Simulation summary

HSE predicts that Hf incorporated on the Al sublattice (Hf_{Al}) in 2H-aluminum nitride (defect charge of +1) has a distance from Hf to N (the 3 nearest N) of 2.01 Å, a stretching force constant between Hf and N (the 3 nearest N) of 17.0 eV/Å², a distance from Hf to N (the 4th nearest N) of 2.04 Å and a stretching force constant between Hf and N (the 4th nearest N) of 13.7 eV/Å².